HSE06-D3(BJ) run on hydroxylated α-Al2O3(0001), with 15.3 bridging OH per nm², band of the Si-O stretch of O bonded to two Al and Si (mixed with the skeletal bend at Si bonded to three C and O; one mode per cell) at the reacting site after the step O-H* + SiMe3Cl → O-SiMe3* + HCl, 1.4 nm² cell (remark: not checked against measurements; the product may have lower forms) finished: IR intensity per cell from the dynamic dipole normal to the surface = 190 km/mol
ωB97X-D3(BJ) run on gaseous RuCl(CO)3, name: tricarbonylchlororuthenium finished: zero point energy (ZPE) = 0.714 eV, lowest harmonic vibrational frequency = 55 1/cm, maximum harmonic wavenumber ν̃_max = 2259 1/cm
HSE06 on r2SCAN geometries run on amorphous 2:1:1 indium-gallium-zinc oxide, In atom (with a share of the trapped electrons; neighbours O at 2.09, 2.31, 2.34, 2.48 and 2.59 Å; nearest metal In at 3.18 Å; 1.75 Å from the defect) at an O vacancy (charge 0; the missing O was bonded to 2 In and 1 Ga; nearest metals In at 1.6 Å, In at 1.8 Å, In at 2.7 Å, Ga at 2.8 Å and Ga at 3.4 Å) (remark: such values missed their lab check, which had only other elements; a learned potential made the glass) finished: indium-115 quadrupolar coupling C_Q = -393 MHz, EFG tensor asymmetry = 0.45
r²SCAN run on hydrogen interstitial (H_i) in amorphous Ga-Zn oxide with Ga:Zn = 2:1, mean for oxygen sites bound to 2 Ga (remark: a learned potential made the glass; not checked against measurements) finished: energy referenced to the average over O sites, charge +1 = -0.36 eV